Compound	System	Theory	Remark	Doublet-state electronic energy with respect to the quartet state [eV]
gaseous RuOI	name: iodooxoruthenium	r2SCAN-D4//ωB97X-D3(BJ)	the doublet is spin-contaminated, so the true gap may differ much; a ground state's spin is unsure	0.24
gaseous ReOBr⁺	quartet, cation of: bromooxorhenium	r2SCAN-D4//ωB97X-D3(BJ)	the doublet is spin-contaminated, so the true gap may differ much	0.37